Simulation summary

Ga4PAsSb2 (Cm, #8)
functional: GGA-PBEsol
softest optical mode frequency at q = 0 (negative if unstable): 44.45 cm^-1